{"formula": "adsorbed SiCl4 on the Si-terminated tetragonal-phase MoSi2(112) slab with a preadsorbed C6H6 coverage of 1.8 nm⁻²", "case": "slab area 1.65 × 10⁻¹⁴ cm² per cell", "xc": "RPBE//rev-vdW-DF2", "remark": "the same calculation in rev-vdW-DF2 missed its lab check on clean surfaces; the clean surface's cell may differ in width", "change in adsorption energy from the clean surface (positive if weaker) [eV]": 0.05}